Computed values

Within HSE06, Si-site Ge (Ge_Si) in alpha-quartz silica (charge -1, spin 1/2, about C1 symmetry, nucleus: Si with 4 O at 1.60 to 1.64 Å, 2.97 Å from the atom with the most spin) (remark: a lower, rearranged state exists; the isotropic part lacks core polarization) is found to have an isotropic HFCC of ²⁹Si of 10.8 MHz and an axial spin-dipolar term b of the ²⁹Si A-tensor (A∥ = a_iso + 2b) of -0.54 MHz.

Within PBEsol on HSE06 geometries, an interstitial Ru atom (Ru_i) in silicon (Si) (charge 0, spin 1, about Td symmetry, nucleus: Si with 4 Si at 2.36 Å, 6.08 Å from the atom with the most spin, mean of 24 alike) (remark: the isotropic part lacks core polarization) is found to have an isotropic HFCC of ²⁹Si of -1.88 MHz and an axial spin-dipolar term b of the ²⁹Si A-tensor (A∥ = a_iso + 2b) of -0.44 MHz.

Within HSE06, an interstitial Fe atom (Fe_i) in 4H-silicon carbide in P63mc (4H polytype, charge -1, spin 1/2, about C1 symmetry, nucleus: Si with 4 C at 1.88 to 2.00 Å and 1 Fe at 2.22 Å, 2.22 Å from the atom with the most spin) (remark: the isotropic part lacks core polarization) is found to have an isotropic HFCC of ²⁹Si of 7.13 MHz and an axial spin-dipolar term b of the ²⁹Si A-tensor (A∥ = a_iso + 2b) of -4.07 MHz.

Si-site Mg (Mg_Si) in β-silicon nitride (charge -1, spin 1/2, about Cs symmetry, nucleus: Si with 4 N at 1.73 to 1.74 Å, 3.34 Å from the atom with the most spin, mean of 4 alike) was studied in r2SCAN on HSE06 geometries (remark: the isotropic part lacks core polarization), where its isotropic HFCC of ²⁹Si equals 3.98 MHz and its axial spin-dipolar term b of the ²⁹Si A-tensor (A∥ = a_iso + 2b) equals -0.54 MHz.